Simulation summary

With r2SCAN + T-matrix and Boltzmann transport, we obtain for Y$_{\mathrm{Zn}}$ in B4 ZnO (charge state +1, free-carrier scattering neglected, defect concentration 1 × 10²⁰ cm⁻³, directionally averaged) (remark: this method missed its lab check on dopants that give free carriers) a lattice thermal conductivity at 300 K with defect scattering from the mass difference only of 46.1 W/mK. Calculations on the second intermediate of Si-O bond breaking in the aqueous etching of SiO$_2$ by HF (modeled with the Si(OSiH$_3$)F$_2$-OSiH$_3$ cluster) (6 further explicit waters, etchant at 1 mol/L, associative path; at this point: adduct) with B3LYP-D4/C-PCM yield a Si–O distance to the leaving group of 1.771 Å. With r2SCAN ΔSCF on r2SCAN+rVV10 geometries, we obtain for an N atom (bonded to 2 C and Si, and to Ru of the surface) of intact adsorbed SiH3(NMe2) on O-precovered Ru(0001) (0.25 ML, hcp sites, 2×2) (adsorbed at an areal density of 0.99/nm²) (remark: not checked against measurements; at best metastable, as a reacted form is lower) a core-level N 1s binding-energy shift (relative to N bonded to 2 C and Si in gaseous SiH3(NMe2), after adding the adsorbate-free surface's work function) of -0.06 eV, an initial-state part of the N 1s shift (relative to N bonded to 2 C and Si in gaseous SiH3(NMe2), after adding the adsorbate-free surface's work function) of 2.54 eV and a final-state (screening) part of the N 1s shift (relative to N bonded to 2 C and Si in gaseous SiH3(NMe2), after adding the adsorbate-free surface's work function) of -2.60 eV. Calculations on an atom of chlorine replacing aluminum at the coincidence interface joining the (111) face of Al$_3$Sc to the (0001) face of ruthenium (ground-state site, 1 solute atom / 0.87 nm², 3:13 surface-cell match, in-plane rotation 16.1°, strain in Ru 2.7% and 2.7%) with r2SCAN meta-GGA (remark: an idealized interface, with no sites tried inside the Ru; the two sides sheared, so it depends on the coverage) yield a smallest Cl-Ru spacing around the Cl solute of 2.54 Å, a smallest Cl-Sc spacing around the Cl solute of 2.61 Å, a smallest Cl-Al spacing around the Cl solute of 2.86 Å, a q$_{Bader}$ of the Cl solute of -0.91 e and a site volume of the Cl solute from Voronoi tessellation of 17.6 Å³. With B2GP-PLYP-D3(BJ)//ωB97X-D3(BJ), we obtain for the gas-phase dissociative ionization e⁻ + Mo(PhEt)(CO)2 → Mo(PhEt)(CO) + CO⁺ + 2 e⁻ (PhEt: ethylbenzene) (remark: not checked against measurements) a minimum energy thermochemically required for the reaction at 0 K of 16.22 eV. Calculations on the etch step *In + *OH + HCl(g) → *In-Cl + H2O(g) (HCl turning OH into H2O, with its Cl going to In; once the site has reacted with 1 HCl) on adsorbate-free amorphous InGaZnO$_4$ (surface area of 1.16 nm² per cell) with ωB97M-V//r2SCAN+rVV10 (remark: not checked against measurements; one patch of a glass that a learned potential made; the reference surface relaxed to a lower form) yield an E$_{ads}$ of the reactant prior to reaction (more negative = stronger binding) of -0.58 eV. With rev-vdW-DF2, we obtain for the band of the antisymmetric Si-C stretch of CH3 bonded to Si (mixed with the rock of CH3 bonded to Si; skeletal bend at Si bonded to two C, N and O; one mode per cell) at the reacting site after the step O-H* + SiMe2(NMe2)2 → O-SiMe2(NMe2)* + HNMe2 on (101)-oriented alpha-cristobalite SiO$_2$ with 4.9 Q3 Si-OH surface sites per nm² (in-plane cell area of 1.6 nm²) (remark: such values missed their lab check in r2SCAN+rVV10; the product may have lower forms) a band position (harmonic approximation) of 791 cm^-1. Calculations on a single oxygen vacancy near the interface between (100)-oriented orthorhombic Hf$_{0.5}$Zr$_{0.5}$O$_2$ and the amorphous SiO$_2$ beneath it (interface 1, 3.0 Å deep in orthorhombic Hf$_{0.5}$Zr$_{0.5}$O$_2$, 2 bonds to Hf and 2 to Zr) with HSE06 hybrid DFT (remark: one site in one model; this method missed its lab check) yield a one third of the trace of the 91Zr hyperfine tensor A, atom with the most spin, charge state -1 of 48.4 MHz. With transition-state theory on rev-vdW-DF2//r2SCAN+rVV10, we obtain for MoO2Cl2 adsorbed on a full inhibitor layer of butylphosphonic acid (bound by BuPO3H2 → PC4H10O3* + ½ H2; 5.6 per nm²) on clean (100)-oriented TiN surface (cell footprint 1.78 nm², gas pressure set to 10 Pa) (remark: not checked against measurements; with estimated vibrations) a log10(equilibrium coverage) of the molecularly adsorbed species at 400 °C, as a fraction of sites and with reactions neglected of -10.1. Calculations on CH$_3$CNCH$_3$* dissociation into CH$_3$NCCH$_2$* + H* on ScSi(010) (Sc/Si termination, c < a < b setting) with RPBE//rev-vdW-DF2 (remark: the program warned about an electronic state) yield an activation energy from the adsorbed reactant of 1.14 eV. Calculations on the N$_{\mathrm{O}}$–H$_{\mathrm{i}}$ center in hafnon (HfSiO$_4$) (charge +2, C1 symmetry, local vibrational mode: the highest of 4, mainly a stretch of N-H) with HSE06 at r2SCAN's lattice yield a harmonic wavenumber ν̃ of 3331 cm^-1. Calculations on KB6 (Pm-3m) (r2SCAN structure) with HSE06 hybrid DFT yield a ρ₀ × λ, isotropic constant electron mean free path of 17.6 ×10⁻¹⁶ Ω m². With HSE06 hybrid DFT, we obtain for oxygen vacancy near the a-HfO$_2$/a-InGaZnO$_4$ interface (a-InGaZnO$_4$ side, 5.1 Å from interface 1, local coordination 2 Ga + 1 In + 1 Zn) (remark: one site in one model) a spin-only total magnetic moment of the supercell, charge state 0 of 0.00 Bohr magnetons and a closest Ga···Zn approach across the vacancy at charge state 0 of 2.51 Å. With r2SCAN meta-GGA, we obtain for an O atom (bonded to 1 In, 1 Ga and 1 Zn; 3.30 Å from the defect) at an O vacancy holding one H (charge +1; as H on metal; the missing O was bonded to 3 In; nearest metals In at 2.0 Å, In at 2.3 Å, In at 2.5 Å, Zn at 3.6 Å and In at 3.7 Å) in amorphous In-Ga-Zn-O (In:Ga:Zn = 3:1:2) (remark: not checked against measurements; a learned potential made the glass; without the cell's charged background, about 0.2 eV higher per unit of positive charge; with the core hole its sign may differ) an O 1s BE shift (initial state only) vs. mean O BE of the defect-free film of -0.47 eV and an O 1s binding energy shift in the initial-state approximation, relative to the same atom without the defect of -0.13 eV. With scalar-relativistic ωB97M-V, we obtain for a single gas-phase pair of neutral Cl and Co atoms (lowest electronic state found, relative to the separated-atom limit) (remark: not checked against measurements) a pair interaction energy at an interatomic distance of 0.5 Å of 881.4 eV, a pair interaction energy at an interatomic distance of 0.6 Å of 505.0 eV, a pair interaction energy at an interatomic distance of 0.7 Å of 278.5 eV, a pair interaction energy at an interatomic distance of 0.8 Å of 156.6 eV, a pair interaction energy at an interatomic distance of 0.9 Å of 92.93 eV and a pair interaction energy at an interatomic distance of 1 Å of 58.40 eV. Calculations on a lone molybdenum adatom on a pseudomorphic Co monolayer film on Cu(111) with transition-state theory on r2SCAN+rVV10 with PBEsol's prefactor (remark: not checked against measurements; the added element's arrangement is assumed) yield a jump rate per path along the easiest diffusion direction at 25 °C of 8.3e+06 s⁻¹, a jump rate per path along the easiest diffusion direction at 100 °C of 1.1e+08 s⁻¹, a jump rate per path along the easiest diffusion direction at 250 °C of 2.2e+09 s⁻¹ and a jump rate per path along the easiest diffusion direction at 400 °C of 1.1e+10 s⁻¹. Calculations on P$_{\mathrm{Hf}}$ in m-HfO$_2$ (net charge +1, off-centre P in the optimised geometry) with DFT (PBEsol) yield an on-site spring constant k$_{min}$ of phosphorus in the most compliant direction of 39.5 eV/Å², a P self-force constant in the principal direction of intermediate stiffness of 53.4 eV/Å² and an on-site spring constant k$_{max}$ of phosphorus in the direction of greatest stiffness of 60.7 eV/Å². With PBEsol on HSE06 geometries, we obtain for O$_{\mathrm{i}}$ in bixbyite In$_2$O$_3$ (charge -1, spin 1/2, about C1 symmetry, nucleus: In with 7 O at 2.18 to 2.43 Å, 2.43 Å from the atom with the most spin) (remark: this charge is never the stable one; the isotropic part lacks core polarization) an isotropic hyperfine coupling constant a$_{iso}$ for ¹¹⁵In of -42.2 MHz and an axial hyperfine parameter b for indium-115 (with A∥ = a + 2b) of -0.80 MHz. With PBE0-D3(BJ)/SMD//B3LYP-D4 with no outer waters, we obtain for the aqueous conversion of [WO2(C2H4NO2)(OH)2]⁻ (distorted octahedral, singlet, ligand bound by 1 amine N and 1 carboxyl O) to [WO3(C2H4NO2)]⁻ (trigonal bipyramidal, singlet, ligand bound by 1 amine N and 1 carboxyl O) (balanced by liquid water; ligand, in any protonation state: glycinate) (remark: not checked against measurements) a standard Gibbs free energy change at 25 °C of 10.9 kJ mol⁻¹. Calculations on the gas-phase formation of Zn(C$_2$H$_5$)(SiH$_3$) and C$_2$H$_6$ from Zn(C$_2$H$_5$)$_2$ and SiH$_4$ by silylation with transition-state theory with Eckart tunneling on CCSD(T)//ωB97X-D3(BJ) (remark: not checked against measurements; its basis overbinds saddles with such heavy atoms, so the barrier is probably too low) yield a log10 of the bimolecular rate constant in cm³/(molecule·s) at 100 °C (high-pressure limit) of -35.8, a log10 of the bimolecular rate constant in cm³/(molecule·s) at 200 °C (high-pressure limit) of -31.1, a log10 of the bimolecular rate constant in cm³/(molecule·s) at 300 °C (high-pressure limit) of -27.9 and a log10 of the bimolecular rate constant in cm³/(molecule·s) at 400 °C (high-pressure limit) of -25.6. With ωB97X-D3(BJ), we obtain for gaseous AsHF (name: fluorohydridoarsenic) a zero point energy (ZPE) of 0.232 eV. With HSE06 hybrid DFT, we obtain for interstitial H near the SiO$_2$/Si$_{0.5}$Ge$_{0.5}$(001) interface, with the Si$_{0.5}$Ge$_{0.5}$ strained to Si (d = 5.6 Å from interface 1 into a-SiO$_2$, bonding: 1 O (q = +1), 1 Si (q = -1)) (remark: one site in one model) a spin-only total magnetic moment of the supercell, charge state +1 of 0.00 Bohr magnetons, a closest-neighbor bond length of the H atom, to O, charge state +1 of 1.049 Å and an IAO partial charge on H (charge state +1) of 0.39 e. With DFT-LDA, we obtain for ferroelectric orthorhombic (Pca2_1) HfO$_2$ with 1.56% uncompensated oxygen vacancies (per O site) ((111) film at +2% biaxial strain, Hf32O63 cell, uniform polarization reversal with oxygen crossing the cation planes, through Pbcm) (remark: not checked against measurements) a barrier height for polarization switching of 176.7 meV per formula unit, an energy difference between the reversed and initial states at fixed dopant positions of 0.2 meV per formula unit and a spontaneous polarization P$_s$ (half the switched charge along c) of 69.5 μC cm⁻². Calculations on the reaction O-H* + GeH4 → O-GeH3* + H2 on OH-terminated amorphous Al$_2$O$_3$ (7.2 OH nm⁻²) (A = 1.11 nm² per cell) with rev-vdW-DF2//r2SCAN+rVV10 (remark: not checked against measurements; one patch of a glass that a learned potential made; other bonds change too; the slab has a lower form) yield a reaction energy before product desorption, relative to the separated reactants of -0.24 eV, a reaction energy to the fully separated products, referenced to the separated reactants of -0.16 eV and a desorption energy E$_{des}$ of the gas-phase product of 0.07 eV.